DFT results

Q: What does r²SCAN-D4//ωB97X-D3(BJ) give for gas-phase ligand exchange between Pt(CH2CHCH2)2 and SiH2Cl2 to form Pt(CH2CHCH2)Cl and SiH2ClCH2CHCH2 (remark: not checked against measurements)?
A: The ΔH_rxn at 298 K is 64.5 kJ mol⁻¹.